W_2 cluster on α-cristobalite SiO2(101) (4.9 NH2/nm²), most favorable adsorption geometry found, cluster unreacted with the surface by r²SCAN+rVV10 (remark: this method missed its lab check; may include a change of the surface itself; rests on an intact structure that is metastable against reacting with the surface; the surface is metastable, as it has a lower form) => binding energy per atom against isolated adatoms (positive if bound) 1.91 eV, energy to detach one atom as an isolated adatom 3.82 eV
reaction SiCl2SiCl3* → SiCl3* + SiCl2* on Si-terminated C54-TiSi2(111) precovered with 8.8 Si per nm², lateral cell area: 1.36 nm² by RPBE//rev-vdW-DF2 (remark: the barrier may be too high, as the path starts above the reactants' lowest state) => activation barrier from the adsorbed reactant 1.27 eV, reverse activation barrier from the separately adsorbed products 1.41 eV, energy of the transition state less that on the clean surface, both relative to the gas 0.60 eV
aqueous-phase Ge–O bond scission by HF + H3O⁺ in the GeO2 model cluster GeCl(OH)2-OGeH3, 3 additional explicit water molecules, 1 M preassociated etchant, associative pathway by PBE0-D3(BJ)/SMD//B3LYP-D4 (remark: this method missed its lab check; the change with temperature is unreliable) => log10 of the Eyring rate per bond in s⁻¹ (80 °C, 1 mol/L of preassociated etchant) 5.0
a-In–Ga–Zn–O with cation ratio In:Ga:Zn = 1:2:1, O atom (bonded to 1 In, 1 Ga and 1 Zn; to 2 In, 1 Ga and 1 Zn without the defect; 3.67 Å from the defect) at interstitial H (charge -1; as a hydroxyl; nearest metals In at 2.6 Å, Ga at 2.6 Å, In at 2.6 Å, Ga at 2.9 Å and Ga at 3.3 Å) by HSE06 on r²SCAN geometries (remark: such values missed their lab check; a learned potential made the glass; metals trap two of the electrons, and in HSE06 such forms are almost never as stable as charge +1; includes a lasting rearrangement of the glass; the sign means little, as η is near 1) => quadrupole coupling C_Q of ¹⁷O 4.15 MHz
α-MoSi2 in I4/mmm, No. 139, Cu_Mo by RPBE (remark: not checked against measurements) => lowest principal value of the elastic dipole (positive if it expands the crystal) -1.9 eV, middle principal value of the elastic dipole (positive if it expands the crystal) 2.5 eV, highest principal value of the elastic dipole (positive if it expands the crystal) 2.5 eV
RhAl in Pm-3m, No. 221, (210) face, outer planes as cut: Rh/Al/Rh/Al at depths of 0.0/0.7/1.3/2.0 Å by rev-vdW-DF2 (remark: not checked against measurements) => work function 4.58 eV
InMe3 adsorbed on Ru(0001), with a quarter layer of O in hcp hollows (2×2), coverage 0.99 per nm², reacted: split into InCH3 (on Ru) and 2 × CH3 (on Ru), 2 In-C bonds opened by r²SCAN+rVV10 (remark: not checked against measurements; other products may be lower) => reactive adsorption energy from the gas (negative if exothermic) -2.93 eV
gas-phase reaction Ti(OMe)3(OEt) → Ti(OMe)3 + OEt by a collision-limit estimate on PBE0-D3(BJ) (remark: not checked against measurements) => log10 of an upper bound on the high-pressure rate constant in s⁻¹ (200 °C) -19.7, log10 of an upper bound on the high-pressure rate constant in s⁻¹ (300 °C) -12.4, log10 of an upper bound on the high-pressure rate constant in s⁻¹ (400 °C) -7.3
aqueous cleavage of the P-O bond of [PH(O)2-OPH(O)2]²⁻ by water, neat H₂O, associative path, 3 added explicit H₂O by r²SCAN-D4/SMD//B3LYP-D4 (remark: this method missed its lab check; the change with temperature is unreliable; continuum solvation is poor at so high a charge) => log10 of the Eyring rate per bond in s⁻¹ (80 °C, in pure water) -5.5, log10 of the Eyring rate per bond in s⁻¹ (160 °C, in pure water) -3.5
a-In–Ga–Zn–O with cation ratio In:Ga:Zn = 1:1:4, O atom (bonded to 1 In, 1 Ga and 1 Zn; 1.85 Å from the defect) at interstitial H (charge -1; as a hydroxyl; nearest metals Ga at 2.5 Å, Zn at 2.6 Å, Zn at 2.6 Å, In at 2.6 Å and Zn at 2.7 Å) by r2SCAN (remark: such values missed their lab check; a learned potential made the glass; it may ionize in a larger cell; metals trap two of the electrons, and in HSE06 such forms are almost never as stable as charge +1) => quadrupole coupling C_Q of ¹⁷O 3.92 MHz, field-gradient asymmetry η 0.54
fluorinated In2O3(111) surface of the bixbyite phase at a F coverage of 3.4 nm⁻², reaction In(PMe3)* + 3 F* → In vacancy + InF3(PMe3)(g) at a top In atom (originally bonded to 3 O and 3 F), A = 1.78 nm² per surface cell by rev-vdW-DF2//r²SCAN+rVV10 (remark: not checked against measurements; a state may be metastable) => desorption energy of the etch product 5.15 eV
monoclinic HfO2 in P21/c, interstitial Ta, net spin 0 μB at charge +1 and 1 μB at charge 0 by HSE06 (remark: such energies were too low in their lab check) => vertical photoionization energy (electron release from charge 0) 1.91 eV